Simulation summary

[MACE-MPA-0 (machine-learned potential)] Hf1 S8 Sn1 Zr2 in No. 82: minimum optical phonon frequency ω_min at the Γ point (imaginary modes negative) = 47.24 cm⁻¹
[HSE06@PBE] CdGeSb2Se5 in P3m1, +0.5% biaxial strain in the (0001) plane (remark: doubtful: the step to a band edge, which was taken from another method's bands, may not hold here): theoretical smallest valence-to-conduction band gap at the same k-point = 0.490 eV
[PET-MAD-S 1.6 (machine-learned potential)] C7 Pb1 Si6 in No. 160, -1% equibiaxial strain in (0001): mean atomic volume = 11.2 A^3/atom
[DFT-LDA] Nb1 S4 W1 in No. 187: near-Fermi-level density of states (DOS, window half-width ≈ 0.2 eV) = 0.424 states/eV per atom
[PET-OMAD-S (machine-learned potential)] Ta3W2C3Si2 in R3m: mean atomic volume = 12.8 A^3/atom
[DFT (PBE)] Co1 Ge2 Ni1 in No. 26, -1% equibiaxial strain in (100): longest Ni bond length in the first coordination shell = 2.892 angstrom, strain along the (100) plane normal = 1.417 %
[DFT (PBEsol)] O6 Ti1 W1 Yb1 in No. 99: E_form = -2.79 eV atom⁻¹
[PBE+SOC] Al1 Ge1 H1 Pb1 in No. 156, uniaxial strain ε = +3% along [0001]: theoretical band-gap energy = 0.00 eV
[DFT-LDA] Ge1 Pb2 in No. 119: K_0 = 42 GPa
[hybrid DFT (HSE06)] ordered Ba0.5Ca0.5HfO3 in No. 123: theoretical band-gap energy = 5.20 eV
[DFT (PBE)] Hf2 N5 Nb1 Zr2 in No. 139, pressurized to 2.5 GPa: unit cell dimension a = 3.192 angstrom, lattice constant c = 22.72 angstrom, density = 10.07 g cm⁻³, average nearest-neighbor distance = 2.239 angstrom, min. Nb–1NN distance = 2.257 angstrom, longest Nb bond length in the first coordination shell = 2.268 angstrom
[DFT-LDA] CuAl5Se8 in F-43m: theoretical band-gap energy = 0.71 eV